Simulation summary

| Crystal | Symmetry | System | Theory | Result |
|---|---|---|---|---|
| RbKZn<sub>2</sub>As<sub>2</sub> | P-3m1 | - | GGA-PBEsol | lowest optical phonon frequency at Γ (imaginary shown as negative) 46.14 1/cm |
| Ta<sub>5</sub>VCN<sub>5</sub> | P3m1 | - | GGA-PBEsol | lowest optical phonon frequency at Γ (imaginary shown as negative) 70.69 1/cm; 300 K lattice-scattering resistivity in the basal plane 16.65 μΩ-cm; c-axis ρ<sub>e</sub>-ph at 300 K 221.2 μΩ-cm; electron-phonon coupling parameter 0.198; mean free path l<sub>e</sub> of conduction electrons at 300 K 10.66 nm |
| KTaF<sub>6</sub> | Fm-3m | fixed RbTaF<sub>6</sub> cell | PBEsol+D3(BJ)-ATM | lowest optical phonon frequency at Γ (imaginary shown as negative) 42.15 1/cm; average high-frequency dielectric constant 1.676; isotropically averaged refractive index n(λ → ∞) 1.295; birefringence n<sub>∥</sub> − n<sub>⊥</sub> relative to the optic axis 0.000 |
| Ag2HgSiSe3Te | Cm | -0.75% biaxial strain in the (001) plane | GGA-PBEsol | lowest optical phonon frequency at Γ (imaginary shown as negative) 15.94 1/cm |
| Ti2Rh2BiAs | P-4m2 | - | r²SCAN | lowest optical phonon frequency at Γ (imaginary shown as negative) 94.19 1/cm |
| SiGe | Amm2 | - | r²SCAN | lowest optical phonon frequency at Γ (imaginary shown as negative) 75.83 1/cm |
| HfZrCSe | R3m | - | SevenNet-0 (machine-learned potential) | lowest optical phonon frequency at Γ (imaginary shown as negative) 101.8 1/cm |
| SiHF<sub>3</sub> | Cmc2<sub>1</sub> | under an applied pressure of 6 GPa | vdW-DF-cx | lowest optical phonon frequency at Γ (imaginary shown as negative) 97.54 1/cm |
| Pb2CdS3 | Immm | +1.5% biaxial strain in the (001) plane | r²SCAN | lowest optical phonon frequency at Γ (imaginary shown as negative) -64.74 1/cm; average high-frequency dielectric constant 11.41; isotropically averaged refractive index n(λ → ∞) 3.378 |
| In<sub>2</sub>AlNP<sub>2</sub> | I-4m2 | - | r²SCAN | lowest optical phonon frequency at Γ (imaginary shown as negative) 94.64 1/cm; average lattice thermal conductivity at 300 K 25.84 W/mK; lattice thermal conductivity κ<sub>⊥</sub> (normal to c) at 300 K 29.33 W/mK; directionally averaged lattice thermal conductivity at 300 K without isotope scattering 25.90 W/mK |
| In2PtAg | P4/mmm | - | HSE | lowest optical phonon frequency at Γ (imaginary shown as negative) 59.69 1/cm |
| BeCdGe<sub>2</sub>Bi<sub>4</sub> | I-4 | fixed BeCdSn<sub>2</sub>Bi<sub>4</sub> cell | r²SCAN | lowest optical phonon frequency at Γ (imaginary shown as negative) 38.99 1/cm |
| Ag<sub>4</sub>SnBi | P4/mmm | - | HSE | lowest optical phonon frequency at Γ (imaginary shown as negative) 45.07 1/cm |
| Ca<sub>2</sub>AgSb | Fm-3m | - | PET-MAD-S 1.6+D3(BJ) (machine-learned potential) | lowest optical phonon frequency at Γ (imaginary shown as negative) 69.03 1/cm |
| Mg<sub>2</sub>AgInSe<sub>4</sub> | I-42m | (100)-plane biaxial strain: +0.75% | GGA-PBEsol | lowest optical phonon frequency at Γ (imaginary shown as negative) 43.15 1/cm |
| ordered Zr<sub>0.5</sub>Ti<sub>0.5</sub>As | P-6m2 | - | GGA-PBEsol | lowest optical phonon frequency at Γ (imaginary shown as negative) 105.6 1/cm |
| SrPbSO<sub>6</sub> | P312 | - | r²SCAN | lowest optical phonon frequency at Γ (imaginary shown as negative) 64.47 1/cm; average high-frequency dielectric constant 3.893; isotropically averaged refractive index n(λ → ∞) 1.973; birefringence n<sub>∥</sub> − n<sub>⊥</sub> relative to the optic axis -0.364 |
| BeCdSe<sub>2</sub> | Cm | -2.25% (010) biaxial strain, out-of-plane dimension fixed | r²SCAN | lowest optical phonon frequency at Γ (imaginary shown as negative) 35.66 1/cm; average high-frequency dielectric constant 6.163; isotropically averaged refractive index n(λ → ∞) 2.482 |
| MgCdSi<sub>2</sub>P<sub>4</sub> | I-4 | - | r²SCAN | lowest optical phonon frequency at Γ (imaginary shown as negative) 92.04 1/cm; average high-frequency dielectric constant 8.646; isotropically averaged refractive index n(λ → ∞) 2.940 |
| L12 TiPt3 | Pm-3m | -2% uniaxial strain along [111] | PET-OMat-S (machine-learned potential) | lowest optical phonon frequency at Γ (imaginary shown as negative) 98.53 1/cm |
| Cd<sub>3</sub>HgZn<sub>2</sub>Te<sub>6</sub> | P3m1 | under an applied pressure of 0.5 GPa | r²SCAN | lowest optical phonon frequency at Γ (imaginary shown as negative) 16.65 1/cm |
| V3CuN | Pm-3m | on the lattice of Co3CuN | SOGGA11 | lowest optical phonon frequency at Γ (imaginary shown as negative) 233.3 1/cm |
| Zr<sub>2</sub>Nb<sub>2</sub>VN<sub>5</sub> | P3m1 | - | GGA-PBEsol | lowest optical phonon frequency at Γ (imaginary shown as negative) 96.89 1/cm; 300 K lattice-scattering resistivity in the basal plane 21.55 μΩ-cm; c-axis ρ<sub>e</sub>-ph at 300 K 162.0 μΩ-cm; electron-phonon coupling parameter 0.297; mean free path l<sub>e</sub> of conduction electrons at 300 K 7.524 nm |
| SrMg2H6 | P-31m | -2.25% biaxial strain in the (11-20) plane | GGA-PBEsol | lowest optical phonon frequency at Γ (imaginary shown as negative) -61.05 1/cm |
| Ca2Cu2SiGe | P-6m2 | - | PET-OMAD-S (machine-learned potential) | lowest optical phonon frequency at Γ (imaginary shown as negative) 76.01 1/cm |
| IrRh<sub>2</sub>Ga<sub>3</sub> | P4/mmm | - | HSE | lowest optical phonon frequency at Γ (imaginary shown as negative) 71.25 1/cm |
| ordered Sc<sub>0.6</sub>Al<sub>0.4</sub>N | R-3m | - | CHGNet 0.3.0+D3(BJ) (machine-learned potential) | lowest optical phonon frequency at Γ (imaginary shown as negative) 100.7 1/cm |
| RbBrF<sub>6</sub> | R-3m | (10-10)-plane biaxial strain: +3% | WC | lowest optical phonon frequency at Γ (imaginary shown as negative) -50.58 1/cm |
| 3R-AgInO<sub>2</sub> | - | uniaxially strained by +2% along [11-20] | MACE-MPA-0 (machine-learned potential) | lowest optical phonon frequency at Γ (imaginary shown as negative) 74.25 1/cm |
| MgCdZnO<sub>3</sub> | R3m | - | GGA-PBEsol | lowest optical phonon frequency at Γ (imaginary shown as negative) 52.50 1/cm |
| Ga<sub>3</sub>AlP<sub>2</sub>Sb<sub>2</sub> | Amm2 | - | r²SCAN | lowest optical phonon frequency at Γ (imaginary shown as negative) 49.63 1/cm; average lattice thermal conductivity at 300 K 24.84 W/mK; directionally averaged lattice thermal conductivity at 300 K without isotope scattering 25.55 W/mK |
| LaCoO<sub>3</sub> | Imma | fixed LaAlO<sub>3</sub> cell | GGA-PBEsol | lowest optical phonon frequency at Γ (imaginary shown as negative) 64.05 1/cm |